{"compound": "Ba2O6SnTi", "space_group": "P4/mmm, No. 123", "system": "(001) biaxial strain, ε = +2.4%", "method": "rigid-ion Morse (force field)", "total energy per atom referenced to zero strain [meV atom⁻¹]": 11.67, "direction-averaged in-plane stress σ_ip (positive for tension) [GPa]": 5.570}
{"compound": "CrAu4", "space_group": "I4/m", "system": "spins alternating (110) planes", "method": "DFT-PBE", "magnetic moment per atom [Bohr magnetons per atom]": 0.0}